Simulation summary

Formula  System  Functional  Remark  Length of the breaking Ti-Cl bond in the transition state [Å]  Imaginary frequency of the transition state (magnitude, rigid slab) [cm-1]  Total net Bader charge of the adsorbed species in the TS geometry [e]  ZPE correction to the forward barrier [eV]
TiCl₄* dissociation to TiCl₃* and Cl* on N(CH₃)₂-precovered (3.7 nm⁻²), Si-terminated C54-TiSi₂(111)  in-plane cell area 1.36 nm²  rev-vdW-DF2  the surface itself rearranges; the layer rearranges into a higher form than its reference, and a lower one may exist  3.52  43  -0.89  0.00